First-principles data

| formula | space group | case | theory | result |
|---|---|---|---|---|
| ErAl2Ge2 | P-3m1 | - | DFT (PBEsol) | calculated band gap 0.0 eV |
| monoclinic Cs₄ZnHgCl₈ | Pm, No. 6 | - | r2SCAN meta-GGA | lattice constant a 7.108 Å; lattice constant b 7.404 Å; lattice constant c 9.997 Å; density 3.647 g/cm³; mean distance to the nearest neighbour 2.696 Å; β of the conventional cell 110.7 ° |
| orthorhombic PdPtSn₂ | Pmn2₁, No. 31 | shear strain of +4.5% between the [010] and [100] directions | revPBE | density of states within about 0.2 eV of the Fermi level 0.285 states/eV per atom; energy relative to the unstrained cell 8.944 meV/atom; shear stress 3.025 GPa |
| Co4FePt3 | I4/mmm | +3% biaxial strain in the (001) plane | DFT (PBE) | density of states at the Fermi level 1.189 states/eV per atom; spin polarisation near the Fermi level -71.83 %; largest spin moment on one atom 2.997 μB; mean in-plane stress, positive in tension 6.436 GPa |